{"compound": "one Nb atom on freestanding single-layer h-BN with an isolated N monovacancy", "system": "adsorption minimum, atom coming from beneath the sheet", "method": "r2SCAN+rVV10", "net atomic charge of Nb from Bader analysis [e]": 0.60, "Hirshfeld magnetic moment of Nb [μB]": 1.51, "total spin moment of the cell [μB]": 2, "nearest-neighbour Nb–B distance [Å]": 2.19}
{"compound": "lone niobium atom on a free-standing one-layer 1H-TaS2 membrane with one missing S atom in the top face", "system": "relaxed adsorption geometry, approach from above", "method": "rev-vdW-DF2", "net atomic charge of Nb from Bader analysis [e]": 0.72, "Hirshfeld magnetic moment of Nb [μB]": 0.00, "total spin moment of the cell [μB]": 0, "nearest-neighbour Nb–S distance [Å]": 2.40, "nearest-neighbour Nb–Ta distance [Å]": 2.67}
{"compound": "Mo", "space_group": "Im-3m, cubic", "system": "point defect Nb_{Mo}", "method": "r2SCAN", "q_Bader(Nb) [e]": 0.69, "atomic magnetic moment of niobium [μB]": 0.0, "defect relaxation volume [Å^3]": 2.0, "shortest Nb-Mo interatomic distance [Å]": 2.75}
{"compound": "Os", "space_group": "P6_3/mmc, hexagonal", "system": "Nb replacing Os at the I2 fault, (0001) plane,", "method": "r2SCAN", "niobium Bader net charge at the nearest site to the fault plane [e]": 1.43, "distance between niobium and its closest atom, for Nb on the site nearest the fault plane [Å]": 2.721, "Bader charge on Nb in the bulk-like region far from the fault [e]": 1.43, "shortest bond length of Nb in the bulk-like region away from the fault [Å]": 2.704, "relaxation volume far from the fault [Å^3]": 3.4}
{"compound": "amorphous Ta2N with one added Nb atom", "system": "seeded in the largest open-volume sites and relaxed, site-averaged", "method": "r2SCAN", "remark": "a learned potential made the glass", "electrons lost by Nb at the lowest-barrier hop's transition state (Bader analysis) [e]": 0.61, "Bader atomic volume of Nb at the saddle point of the lowest-barrier jump [Å^3]": 16.2, "magnetic moment of Nb at the easiest hop's saddle [μB]": 0.0, "dNN(Nb) at the saddle point of the lowest-barrier hop [Å]": 2.14}
{"compound": "amorphous Ru50Ta50 with one added Nb atom", "system": "seeded in the largest open-volume sites and relaxed, site-averaged", "method": "r2SCAN", "remark": "a learned potential made the glass", "Bader charge of Nb at rest [e]": 0.67, "Bader volume of Nb at its equilibrium site [Å^3]": 14.5, "magnetic moment of Nb at its equilibrium site [μB]": 0.0, "nearest-neighbor distance of Nb in the relaxed structure [Å]": 2.52}
{"compound": "cassiterite (SnO2)", "system": "Zn_{Sn}-Nb_{Sn}, charge -1, atom: Nb with 6 O at 1.87 to 2.11 Å, part of the defect", "method": "r2SCAN", "ground-state partial charge on niobium from Bader analysis [e]": 2.86}